DFT results

* Sc2SbI2 in P-3m1: r²SCAN lowest plasma energy ħω_p over all polarisations 0.45 eV, ratio of the second-largest to the largest principal plasma energy 1, flat-surface solar absorptance 70 %, visible light transmission (VLT) at 200 nm film thickness 6 %, localised surface plasmon Q factor (−ε1/ε2) for 555 nm light 0.00, reflectivity at 555 nm 17 %